{"compound": "CsLiFeS₂", "space_group": "Cmme", "system": "↑↑↓ spin order", "method": "HSE06", "magnetic moment per atom [Bohr magnetons per atom]": 0.27}
{"compound": "CoFe", "space_group": "P-3m1", "method": "PBEsol", "remark": "not the ground state", "magnetic moment per atom [Bohr magnetons per atom]": 0.50, "lab value": "CoFe (Pm-3m): saturation moment per atom = 2.5 μB (0 K)"}
{"compound": "manganese aluminum (MnAl)", "space_group": "P4/mmm", "system": "under uniaxial strain of +3% in the [110] direction", "method": "r²SCAN", "magnetic moment per atom [Bohr magnetons per atom]": 1.33}
{"compound": "InFeGaF6", "space_group": "C2", "system": "spins 90° spiral", "method": "r²SCAN", "magnetic moment per atom [Bohr magnetons per atom]": 0.00}
{"compound": "Co₅NiCu", "space_group": "I4mm", "method": "HSE06", "magnetic moment per atom [Bohr magnetons per atom]": 1.44}
{"compound": "Fe₂Co₂Al₇", "space_group": "C2/m", "method": "r²SCAN", "magnetic moment per atom [Bohr magnetons per atom]": 0.45}
{"compound": "MnCdS2", "space_group": "P-4m2", "system": "on the lattice of MnCoS2", "method": "r²SCAN", "magnetic moment per atom [Bohr magnetons per atom]": 1.23}
{"compound": "Cu₂CoAl₂", "space_group": "I4/mmm", "method": "TASK", "magnetic moment per atom [Bohr magnetons per atom]": 0.32}
{"compound": "Ti3Au2In", "space_group": "P4/mmm", "system": "at 4 GPa", "method": "HSE06", "remark": "doubtful", "magnetic moment per atom [Bohr magnetons per atom]": 0.46}
{"compound": "PuCd₃", "space_group": "Pm-3m", "method": "r²SCAN", "remark": "not the ground state", "magnetic moment per atom [Bohr magnetons per atom]": 0.00}
{"compound": "ZnMnO2F2", "space_group": "Cmmm", "method": "MS-PBEl", "magnetic moment per atom [Bohr magnetons per atom]": 0.50}
{"compound": "Pt₅Ni", "space_group": "P4/mmm", "system": "AFM stacking of FM (001) layers", "method": "r²SCAN", "remark": "doubtful", "magnetic moment per atom [Bohr magnetons per atom]": 0.00}
{"compound": "Ba2FeNbO6", "space_group": "P4/mmm", "system": "started as P4/mmm", "method": "r²SCAN", "magnetic moment per atom [Bohr magnetons per atom]": 0.48}
{"compound": "Li14Mn2O9", "space_group": "P-3", "system": "+1% biaxial strain in the (0001) plane", "method": "SCAN+rVV10", "magnetic moment per atom [Bohr magnetons per atom]": 0.40}
{"compound": "Hf₄Mn₂Fe₃Co₃", "space_group": "R-3m", "method": "PBEsol", "remark": "doubtful", "magnetic moment per atom [Bohr magnetons per atom]": 0.63}
{"compound": "BaCaMnO₄", "space_group": "I4mm", "system": "under uniaxial strain of +1% in the [001] direction", "method": "PBEsol", "magnetic moment per atom [Bohr magnetons per atom]": 0.00}
{"compound": "LaCo₄B", "space_group": "P6/mmm", "system": "FM", "method": "HSE06", "magnetic moment per atom [Bohr magnetons per atom]": 0.80, "lab value": "LaCo4B (CeCo4B type, P6/mmm): saturation moment per atom = 0.533 μB"}
{"compound": "VPtAl", "space_group": "P63/mmc", "system": "spins alternating (10-10) planes", "method": "optPBE-vdW", "remark": "doubtful", "magnetic moment per atom [Bohr magnetons per atom]": 0.00}
{"compound": "MnFeCo₄Ga₂", "space_group": "R-3m", "system": "R-3m atomic arrangement with 100% mixed pairs", "method": "r²SCAN", "magnetic moment per atom [Bohr magnetons per atom]": 1.23}
{"compound": "CdMnSSe", "space_group": "Pmm2", "system": "FM", "method": "revPBE0", "magnetic moment per atom [Bohr magnetons per atom]": 1.25}
{"compound": "RuCo5", "space_group": "P-62m", "method": "HSE06", "magnetic moment per atom [Bohr magnetons per atom]": 1.80}
{"compound": "TiMnCo₄Pb₂", "space_group": "P4/nmm", "method": "AM05", "magnetic moment per atom [Bohr magnetons per atom]": 0.88}
{"compound": "TiTaFeCo", "space_group": "F-43m", "system": "-3% biaxial strain in the (001) plane, other dimensions held", "method": "r2SCAN+SOC", "magnetic moment per atom [Bohr magnetons per atom]": 0.45}
{"compound": "FePt₂Ni", "space_group": "P4/mmm", "system": "(001) in-plane biaxial strain of -1.5%", "method": "r²SCAN", "magnetic moment per atom [Bohr magnetons per atom]": 1.28}